Calculated properties

Within transition-state theory on optB88-vdW//r2SCAN+rVV10 (no better than guessing on published processes), the initial uptake of MoF6 with no inhibitor on bare Ta(110) versus amorphous Si3N4 with 4.3 NH2 and 4.3 NH per nm² (precursor at 10 Pa) (remark: r2SCAN+rVV10 missed its lab check on sticking probabilities; first steps on ideal surfaces, not a film's selectivity; one patch of a glass that a learned potential made; the slab has a lower form; this approach missed its lab check on selectivity; uptake on Ta(110) may be too high) is found to have a log10(R_Ta(110)/R_Si₃N₄) for uptake at 250 °C of 0.5 and a log10(R_Ta(110)/R_Si₃N₄) for uptake at 400 °C of 1.8.